DFT results

| Crystal | Symmetry | Case | Method | Remark | Result |
|---|---|---|---|---|---|
| elementary step AlHCl* → AlH* + Cl* on the Al/Cu-terminated θ-CuAl2(101) surface | - | - | harmonic transition-state theory on optB88-vdW//rev-vdW-DF2 | the same calculation in rev-vdW-DF2 missed its lab check on barriers | lg(k_fwd/s⁻¹) at 200 °C 8.1; lg(k_fwd/s⁻¹) at 300 °C 8.9; lg(k_fwd/s⁻¹) at 400 °C 9.4; log10 of the reverse rate constant in s⁻¹ at 300 °C, per site at unit coverages 10.2 |
| unfunctionalized AlN(10-10) | - | ordered monolayer of the carboxylic acid C9H18O2 (R-COOH → RCOO* + H*, R = octyl, H* on a surface anion), 3.24 molecules per nm², 1 per cell | rev-vdW-DF2 | this kind of calculation missed its lab check | monolayer thickness (top atom of the uncoated surface to top atom of the molecules, excluding H) 8.4 Å |
| Mg at the Σ3 (111)[1-10] symmetric tilt grain boundary (coherent twin) in fcc Ir | - | substituting for Ir, 5.21 solute atoms per nm² | r2SCAN + Landauer transport | this method missed its lab check on pure metals' clean boundaries; may not be converged | impurity-induced excess boundary resistance (resistance × area) 0.593 fΩ m²; resistance-area product 0.691 fΩ m²; electron reflection coefficient R (mean) 56.7 %; Landauer G/A 0.8210 ×10¹⁵ S/m² |
| amorphous gallium zinc oxide with an atomic Ga:Zn ratio of 1:1 | - | O atom (bonded to 1 Ga and 2 Zn; 3.55 Å from the defect) at interstitial H (charge +1; as a hydroxyl; nearest metals Ga at 2.4 Å, Zn at 2.6 Å, Ga at 2.7 Å, Zn at 2.9 Å and Ga at 3.1 Å) | r²SCAN | not checked against measurements; a learned potential made the glass; without the cell's charged background, about 0.2 eV higher per unit of positive charge; with the core hole its sign may differ | initial-state O 1s binding energy relative to the average for oxygen in the defect-free film -0.25 eV; initial-state contribution to the O 1s binding energy shift, referenced to the same atom with no defect present 0.29 eV |
| zinc-blende GaAs | F-43m | Au on Ga's site, charge 0, spin 1, about C3v symmetry, nucleus: As with 4 Ga at 2.45 Å, 6.26 Å from the atom with the most spin, mean of 3 alike | PBEsol on HSE06 geometries | the ground state is unsure; sensitive to the k-mesh; the isotropic part lacks core polarization; in a test radical the isotropic part was over 25% off the all-electron value | ⁷⁵As isotropic hyperfine coupling constant a_iso 4.92 MHz; b(⁷⁵As) (anisotropic hf term, A∥ = a + 2b) 4.05 MHz |
| amorphous gallium zinc oxide with an atomic Ga:Zn ratio of 1:2 | - | Zn atom (bonded to 4 O; 3.01 Å from the defect) at interstitial H (charge -1; as H on metal; nearest metals Zn at 1.6 Å, Ga at 2.9 Å, Zn at 3.0 Å, Zn at 3.2 Å and Ga at 3.4 Å) | LAK on r2SCAN geometries | such values missed their lab check; a learned potential made the glass; usually not the lowest form at this charge; the sign means little, as η is near 1 | electric quadrupole interaction constant C_Q(⁶⁷Zn) -24.2 MHz |
| amorphous oxide with a metal composition of In:Ga:Zn = 3:1:1 | - | In atom (with a share of the trapped electrons; neighbours O at 2.10, 2.13, 2.21 and 2.22 Å; nearest metal Zn at 3.00 Å; 1.62 Å from the defect) at an O vacancy (charge 0; the missing O was bonded to 2 In and 2 Zn; nearest metals In at 1.6 Å, In at 1.8 Å, Zn at 2.3 Å, Zn at 2.5 Å and Zn at 3.2 Å) | r2SCAN ΔSCF | not checked against measurements; a learned potential made the glass; includes a lasting rearrangement of the glass | In 3d XPS binding energy shift vs. the mean over In atoms in the defect-free film -0.40 eV |
| 4H-SiC (space group P6₃mc) with 0.781% of the Si atoms replaced by N (3.8×10²⁰ cm⁻³) | - | periodic array of neutral dopants, site beside 4 C (quasi-cubic), at the undoped r2SCAN lattice, lowest competing form, moved to the site beside 4 C (hexagonal), site symmetry m | r²SCAN | not checked against measurements | energy relative to the preferred form with site symmetry m 0.01 eV; mean bond distance between the nitrogen atom and its first neighbours 1.806 Å; shortest bond length around N 1.594 Å; longest N nearest-neighbor bond length 2.439 Å; N displacement from the substitutional site 0.34 Å; total spin moment per impurity 1 μ_B |
| amorphous In-Ga-Zn oxide (In:Ga:Zn = 3:1:2) | - | hydroxyl's O at interstitial H (charge +1) | LAK with a full core hole on r2SCAN geometries | such values missed their lab check; a learned potential made the glass; some sites aren't minima in HSE06; some sites include a lasting rearrangement of the glass | site-matched ΔE0 of the O K edge onset relative to the pristine host, averaged over 3 sites bonded to 2 In 1.95 eV; avg. O K-edge XAS ΔE_onset (9 sites bonded to 2 In + 1 Zn, ref. same atom without defect) 2.02 eV; site-matched ΔE0 of the O K edge onset relative to the pristine host, averaged over 6 sites bonded to 3 In 2.09 eV; first-moment (centroid) shift ΔE of the O K-edge absorption versus the same atom in the defect-free host, mean for 29 sites 0.97 eV; ΔE_centroid (O K-edge XAS, same atom with defect minus without, min over 29 sites) 0.61 eV; shift in the centre of gravity of the O K-edge absorption with respect to the same atom in the absence of the defect, maximum across 29 sites 1.58 eV |
| HF-mediated Ge–O bond scission in the GeO2 model cluster Ge(OH)3-OGe(OH)3 in water | - | 2 further explicit waters, etchant at 1 mol/L, associative path | ωB97M-V/SMD//B3LYP-D4 | this method missed its lab check; the vibrations don't confirm a saddle | relative electronic energy of TS3 (Ge-O scission, separated reactants set to zero) -50.3 kJ mol⁻¹ |
| Si | Fd-3m | Ta on Si's site at the Frank partial of vacancy type, Burgers vector 1/3⟨111⟩, line along ⟨110⟩, fault plane (111), core structure: 5/7 ring, with every atom fourfold, one defect per 15.4 Å of line | HSE06 on r2SCAN geometries | the same calculation in r2SCAN missed its lab check | Eb to the dislocation (q = 0, Eb > 0 attractive) 2.14 eV; Eb to the dislocation (q = +1, Eb > 0 attractive) 2.21 eV; Eb to the dislocation (q = -1, Eb > 0 attractive) 2.13 eV |
| the reaction Hf(NH3)Cl* → Hf(NH3)* + Cl* on Hf/N-terminated HfN(100) | - | - | optB88-vdW//rev-vdW-DF2 | the same calculation in rev-vdW-DF2 missed its lab check | reaction barrier measured from the adsorbed reactant 0.61 eV |